First-principles data

According to MACE-MPA-0 (machine-learned potential), Co2ZrSiGe (Cmme, No. 67) (SL with (m, n) = (2, 2)) has a formation energy per atom of -0.65 eV/atom. According to MACE-MPA-0 (machine-learned potential), BaAg2SbAs (I4mm, No. 107) (SL with (m, n) = (1, 1)) has a formation energy per atom of -0.50 eV/atom. According to GGA-PBEsol, BaMg2Sb2 (I4/mmm) has a formation energy per atom of -0.75 eV/atom. At the r2SCAN meta-GGA level, Hf3Zr3FeSe2 (P31m, No. 157) (SL with (m, n) = (2, 2)) shows a formation energy per atom of -0.63 eV/atom. According to HSE06 hybrid DFT, Fe2MnPt2Ni (P4mm, No. 99) (remark: not the ground state; doubtful: it includes the strain energy of another functional's geometry) has a formation energy per atom of -0.41 eV/atom. At the PET-OMAD-S (machine-learned potential) level, Zr4Pt4SiGe3 (Pm, No. 6) shows a formation energy per atom of -1.11 eV/atom. According to TM, AgRuRh2Co2 (Pmm2, No. 25) (SL with (m, n) = (1, 1)) (remark: doubtful: it includes the strain energy of another functional's geometry) has a formation energy per atom of 0.26 eV/atom. According to PET-OMat-S (machine-learned potential), Ti2AlInN (P2/c) (2 + 2 superlattice) has a formation energy per atom of -0.86 eV/atom.